Q: What does r²SCAN+rVV10 give for the reaction Ru(acac)2(CO)2 → Ru(acac)2(CO)* + CO* (Ru(acac)2(CO)2 = bis(acetylacetonato)dicarbonylruthenium) at a full inhibitor layer of (dimethylamino)trimethylsilane (bound by SiMe3(NMe2) → SiC5H14N* + ½ H2; 1.9 per nm²) on clean ruthenium (0001) surface (1.57 nm² cell) (remark: the inhibitors move aside, over an unknown barrier)?
A: The shorter reacting Ru-C distance at the transition state is 2.11 Å, the longer reacting Ru–C bond distance at the saddle point is 2.26 Å and the Ru–Ru distance at the reaction center in the transition-state structure is 2.89 Å.